First-principles data

* hydroxylated bixbyite Y₂O₃(111) (3.1 bridging OH per nm²) with adsorbed MoO₂Cl₂, coverage 0.52 per nm², reacted: split into MoO2Cl (on O and Y) and Cl (on Y), 1 Mo-Cl bond opened: rev-vdW-DF2//r²SCAN+rVV10 (remark: not checked against measurements; other products may be lower) energy of reactive adsorption from the gas phase, negative for exothermic adsorption -2.82 eV
* HCl adsorption on NH₂- and H-covered Si(100)-2×1, one NH₂ and one H per dimer, all NH₂ on the same side of the row, coverage 0.85 per nm², reacted: split into Cl (unbound) and H (on N), 1 Cl-H bond opened: RPBE-D3//r²SCAN+rVV10 (remark: not checked against measurements; other products may be lower) energy of reactive adsorption from the gas phase, negative for exothermic adsorption -0.79 eV
* dried amorphous SiO₂ with strained, exposed Si sites, 1.4 free OH/nm² and adsorbed WF₆, coverage 0.69 per nm², reacted: split into WF5 (on O) and F (on Si), 1 W-F bond opened: ωB97M-V//r²SCAN+rVV10 (remark: the same calculation in r2SCAN+rVV10 missed its lab check; one small patch, and a learned potential made the glass; the surface is metastable, as it has a lower form; other products may be lower) energy of reactive adsorption from the gas phase, negative for exothermic adsorption -3.52 eV
* SiH₂ on O-precovered Ir(111) (quarter monolayer, fcc hollows, 2×2 periodicity), coverage 0.98 per nm², reacted: split into SiH (on Ir and O) and H (on Ir), 1 Si-H bond opened: RPBE (remark: not checked against measurements; other products may be lower) energy of reactive adsorption from the gas phase, negative for exothermic adsorption -4.83 eV
* GaMe3 adsorbed on bare rutile TiO2(110), coverage 0.87 per nm², reacted: split into GaC2H6 (on O) and CH3 (on O), 1 Ga-C bond opened: RPBE-D3//r²SCAN+rVV10 (remark: not checked against measurements; electrons probably enter the slab's conduction band, so it's sensitive to the cell and method; depends on the slab's thickness; other products may be lower) energy of reactive adsorption from the gas phase, negative for exothermic adsorption -1.26 eV
* SiI₄ on clean Co(0001), coverage 1.19 per nm², reacted: split into Si (on Co) and 4 × I (on Co), 4 I-Si bonds opened: vdW-DF2 (remark: the same calculation in r2SCAN+rVV10 missed its lab check) energy of reactive adsorption from the gas phase, negative for exothermic adsorption -3.75 eV
* hexafluoroacetylacetone (enol) adsorbed on fluorinated monoclinic HfO2(001), with 7.6 bridging F per nm², coverage 0.95 per nm², reacted: split into C5HO2F6 (on Hf) and H (on O), 1 O-H bond opened: RPBE-D3//r²SCAN+rVV10 (remark: not checked against measurements; one of several forms of this termination; the surface is metastable, as it has a lower form; other products may be lower) energy of reactive adsorption from the gas phase, negative for exothermic adsorption -0.71 eV
* ClF3 adsorbed on bare MgO(100), coverage 0.71 per nm², reacted: split into F2Cl (on Mg) and F (on Mg), 1 Cl-F bond opened: HSE06-D3//r²SCAN+rVV10 (remark: not checked against measurements; other products may be lower) energy of reactive adsorption from the gas phase, negative for exothermic adsorption -1.54 eV
* NH₃ on AlN(0001) terminated by a 3:1 mix of OH and H₂O on the top Al atoms, coverage 1.00 per nm², reacted: NH4 (with H from the surface, unbound): HSE06-D3//r²SCAN+rVV10 (remark: not checked against measurements; the slab has an unscreened polarization field; the surface is metastable, as it has a lower form; other products may be lower) energy of reactive adsorption from the gas phase, negative for exothermic adsorption -0.87 eV
* TaCl₅ adsorbed on the clean C54 TiSi₂(001) surface, coverage 0.64 per nm², reacted: split into TaCl4 (on Si and Ti) and Cl (on Ti), 1 Ta-Cl bond opened: optB88-vdW (remark: not checked against measurements; the thin slab distorts; the surface is metastable, as it has a lower form; other products may be lower) energy of reactive adsorption from the gas phase, negative for exothermic adsorption -5.55 eV
* AlEt3 adsorbed on amorphous InGaZnO4 with 6.9 OH per nm², coverage 0.86 per nm², reacted: split into AlC4H10 (on O) and C2H5 (on Ga), 1 Al-C bond opened: r²SCAN+rVV10 (remark: not checked against measurements; one small patch, and a learned potential made the glass; counts from the monomer, though the vapour can be largely dimers; the surface is metastable, as it has a lower form; other products may be lower) energy of reactive adsorption from the gas phase, negative for exothermic adsorption -2.80 eV
* trisilylamine adsorbed on W(110), with half a layer of O in threefold hollows (2×1), coverage 0.88 per nm², reacted: split into Si3NH7 (on O and W) and 2 × H (on W), 2 Si-H bonds opened: rev-vdW-DF2 (remark: not checked against measurements; other products may be lower) energy of reactive adsorption from the gas phase, negative for exothermic adsorption -2.52 eV
* AlMe2(OiPr) adsorbed on bare Si0.5Ge0.5(100), with buckled dimers (p(2×2)), coverage 0.82 per nm², reacted: split into AlC4H10O (on Ge and Si) and CH3 (on Si), 1 Al-C bond opened: ωB97M-V//r²SCAN+rVV10 (remark: the same calculation in r2SCAN+rVV10 missed its lab check; one random arrangement of the alloy; counts from the monomer, though the vapour can be largely dimers; other products may be lower) energy of reactive adsorption from the gas phase, negative for exothermic adsorption -3.50 eV
* AlMe3 adsorbed on hydroxylated α-Al2O3(1-102), with 4.1 terminal OH and 4.1 bridging OH per nm², coverage 0.82 per nm², reacted: split into AlC2H6 (on Al and O) and CH3 (on Al), 1 Al-C bond opened: ωB97M-V//r²SCAN+rVV10 (remark: not checked against measurements; counts from the monomer, though the vapour can be largely dimers; other products may be lower) energy of reactive adsorption from the gas phase, negative for exothermic adsorption -2.52 eV
* WF₆ on bare C-type (bixbyite) In₂O₃(111), coverage 0.56 per nm², reacted: split into WF5 (on In and O) and F (on In), 1 W-F bond opened: ωB97M-V//r²SCAN+rVV10 (remark: not checked against measurements; other products may be lower) energy of reactive adsorption from the gas phase, negative for exothermic adsorption -3.47 eV
* HBr adsorbate on a bare β-Ga₂O₃(010) slab, coverage 0.73 per nm², reacted: split into Br (on Ga) and H (on O), 1 Br-H bond opened: ωB97M-V//r²SCAN+rVV10 (remark: not checked against measurements; the surface is metastable, as it has a lower form; other products may be lower) energy of reactive adsorption from the gas phase, negative for exothermic adsorption -2.92 eV
* MeSH adsorbed on bare Ru(0001), coverage 0.99 per nm², reacted: split into CH3S (on Ru) and H (on Ru), 1 S-H bond opened: RPBE (remark: the same calculation in r2SCAN+rVV10 missed its lab check; other products may be lower) energy of reactive adsorption from the gas phase, negative for exothermic adsorption -2.14 eV
* MoO2Cl2 adsorbed on Ge(100)-(2×1), with one H on each dimer atom, coverage 0.78 per nm², reacted: its Mo on 1 Ge, 1 of its O on 1 Ge, inserted into a surface bond, and in the surface 1 Ge-Ge bond opened: r²SCAN+rVV10 (remark: not checked against measurements; other products may be lower) energy of reactive adsorption from the gas phase, negative for exothermic adsorption -0.50 eV
* RuCpEt(CO)2 adsorbed on amorphous Si3N4 with 4.3 NH2 and 4.3 NH per nm², coverage 0.86 per nm², reacted: 1 of its C on 1 N, 1 of its O on 1 Si, inserted into a surface bond, and in the surface 1 Si-N bond opened: RPBE-D3//r²SCAN+rVV10 (remark: not checked against measurements; one small patch, and a learned potential made the glass; the surface is metastable, as it has a lower form; other products may be lower) energy of reactive adsorption from the gas phase, negative for exothermic adsorption -0.65 eV
* Hf(OMe)4 adsorbed on TiN(111), with a full layer of O in the places of the next N, coverage 1.08 per nm², reacted: split into HfC3H9O3 (on O) and CH3O (on Ti), 1 Hf-O bond opened: rev-vdW-DF2 (remark: not checked against measurements; an idealized termination; counts from the monomer, though the vapour can be largely dimers; other products may be lower) energy of reactive adsorption from the gas phase, negative for exothermic adsorption -2.18 eV
* H₂O on a distorted clean cubic TaN(100) surface, coverage 0.65 per nm², reacted: split into OH (on Ta) and H (on N), 1 O-H bond opened: vdW-DF2 (remark: the same calculation in r2SCAN+rVV10 missed its lab check; the thin slab distorts; the surface is metastable, as it has a lower form; other products may be lower) energy of reactive adsorption from the gas phase, negative for exothermic adsorption -3.76 eV
* AlMe2Cl adsorbed on GaN(0001), with three Cl for every four top Ga atoms, coverage 0.95 per nm², reacted: split into AlCH3Cl2 (with Cl from the surface, unbound) and CH3 (on Ga), 1 Al-C bond opened: rev-vdW-DF2//r²SCAN+rVV10 (remark: not checked against measurements; the slab has an unscreened polarization field; counts from the monomer, though the vapour can be largely dimers; other products may be lower) energy of reactive adsorption from the gas phase, negative for exothermic adsorption -0.82 eV